Ru(CH2CHCHCH2)(CO)3 adsorbed on the Ru(0001) surface precovered with 7.5 × 10^14 NH/cm², in-plane cell area 1.59 nm²
functional: r2SCAN+rVV10//rev-vdW-DF2
remark: the same calculation in rev-vdW-DF2 missed its lab check on clean surfaces; a ligand is bound by another atom than usual; the layer has a lower arrangement that the search missed
adsorption energy (negative if bound): -3.38 eV

Si2Cl6 adsorbed on Ni/Si-terminated NiSi(111) precovered with 1.3 iPr-amd per nm², 1.54 nm² cell, iPr-amd: N,N'-diisopropylacetamidinate
functional: r2SCAN+rVV10//rev-vdW-DF2
remark: the same calculation in rev-vdW-DF2 missed its lab check on clean surfaces
adsorption energy (negative if bound): -0.64 eV

Mo((CH3)3CN)2(N(CH3)2)2 adsorbed on Mo(110) precovered with 5.7 CH3 per nm², in-plane cell area 1.75 nm²
functional: RPBE//rev-vdW-DF2
remark: the same calculation in rev-vdW-DF2 missed its lab check on clean surfaces
adsorption energy (negative if bound): 0.57 eV

NH3 adsorbed on the Ir(111) surface precovered with 6.8 × 10^14 CN/cm², in-plane cell area 1.03 nm²
functional: optB88-vdW//rev-vdW-DF2
remark: the same calculation in rev-vdW-DF2 missed its lab check on clean surfaces; the search may have missed a lower arrangement of the layer
adsorption energy (negative if bound): -2.18 eV
change in adsorption energy from the clean surface (positive if weaker): -0.90 eV